When the band of the bend of CH bonded to two C and Hf (mixed with the C-C stretch of CH bonded to two C and Hf; the highest in wavenumber of 6 such; 4 modes per cell) at the reacting site before the step O-Hf(C5H5)2Cl* + H2O → O-Hf(C5H5)2(OH)* + HCl (earlier: HfCp2Cl2 binds at O-H and loses Cl as HCl) on SiO2(101) (α-cristobalite, 4.9 single silanols/nm²) (slab model with a cell area of 1.6 nm²) is calculated with rev-vdW-DF2 (remark: not checked against measurements), the absolute IR intensity A per cell (E-field perpendicular to the surface) is 3.1 km/mol.